| crystal | symmetry | theory | result |
|---|---|---|---|
| Co3F8·2H2O | P-1 | HSE | maximum magnitude of the atomic-sphere moment μ(Co) 3.20 μB; maximum magnitude of the atomic-sphere moment μ(F) 0.11 μB |
| orthorhombic Gd3FeO6 | Cmc2_1 | HSE | maximum magnitude of the atomic-sphere moment μ(Gd) 6.88 μB; maximum magnitude of the atomic-sphere moment μ(Fe) 3.77 μB; maximum magnitude of the atomic-sphere moment μ(O) 0.20 μB |
| trigonal RaCo2F6 | P-31m | HSE | maximum magnitude of the atomic-sphere moment μ(Co) 2.66 μB |
| tetragonal CrV3O10 | P-4m2 | HSE | maximum magnitude of the atomic-sphere moment μ(Cr) 0.75 μB |
| rhombohedral Ba4Cr2WMoO12 | R-3m | HSE | maximum magnitude of the atomic-sphere moment μ(Cr) 2.37 μB; maximum magnitude of the atomic-sphere moment μ(Mo) 1.05 μB |
| monoclinic AgNiCoF6 | C2/c | HSE | maximum magnitude of the atomic-sphere moment μ(Co) 3.19 μB; maximum magnitude of the atomic-sphere moment μ(Ni) 1.76 μB; maximum magnitude of the atomic-sphere moment μ(F) 0.13 μB |
| ZnMnFe4O8 | F-43m | HSE | maximum magnitude of the atomic-sphere moment μ(Fe) 4.04 μB; maximum magnitude of the atomic-sphere moment μ(Mn) 3.95 μB; maximum magnitude of the atomic-sphere moment μ(O) 0.29 μB |
| monoclinic CuFe2Cl6 | Cc | HSE | maximum magnitude of the atomic-sphere moment μ(Fe) 3.50 μB; maximum magnitude of the atomic-sphere moment μ(Cu) 0.62 μB; maximum magnitude of the atomic-sphere moment μ(Cl) 0.11 μB |